Simulation summary

- PuSr2KCl8 (space group P2/m): hybrid DFT (HSE06) theoretical minimum direct band gap 3.70 eV
- AuMgCsS2 (space group Cmme): hybrid DFT (HSE06) theoretical minimum direct band gap 2.90 eV, theoretical band gap with SOC 2.71 eV, theoretical smallest direct gap including spin–orbit coupling (SOC) 2.71 eV
- ScMnRbF6 (space group P312): hybrid DFT (HSE06) theoretical minimum direct band gap 5.62 eV
- spinel Y2CaS4: hybrid DFT (HSE06) theoretical minimum direct band gap 3.51 eV, theoretical band gap with SOC 3.48 eV
- Na2MnP5O15 (space group P21/m): hybrid DFT (HSE06) theoretical minimum direct band gap 3.58 eV
- SrMnTeO6 (space group P312): hybrid DFT (HSE06) theoretical minimum direct band gap 4.29 eV, theoretical band gap with SOC 4.25 eV
- TlSrO2Br (space group P21/m): hybrid DFT (HSE06) theoretical minimum direct band gap 3.67 eV, theoretical band gap with SOC 3.18 eV, theoretical smallest direct gap including spin–orbit coupling (SOC) 3.65 eV
- C7H11ClCuN2O (space group P-1): hybrid DFT (HSE06) theoretical minimum direct band gap 3.88 eV
- VRb3F6 (space group P-1): hybrid DFT (HSE06) theoretical minimum direct band gap 3.72 eV
- PbCaNa2F6 (space group R3): hybrid DFT (HSE06) theoretical minimum direct band gap 6.17 eV, theoretical band gap with SOC 5.79 eV, theoretical smallest direct gap including spin–orbit coupling (SOC) 5.79 eV
- La2SeSF2 (space group P4mm): hybrid DFT (HSE06) theoretical minimum direct band gap 2.18 eV, theoretical band gap with SOC 2.05 eV, theoretical smallest direct gap including spin–orbit coupling (SOC) 2.05 eV
- AuAt (space group C2/m): hybrid DFT (HSE06) theoretical minimum direct band gap 1.47 eV, theoretical band gap with SOC 0.92 eV, theoretical smallest direct gap including spin–orbit coupling (SOC) 1.36 eV